We ran r²SCAN on the (10-13) surface of Zr3Ta2N4 (space group P63/mmc) and found that its surface energy σ is 2.26 J m⁻².
We ran r²SCAN on Ba2Mg14Pt8Cu21 (space group R-3m) and found that its net magnetization is 0.00 μB/atom.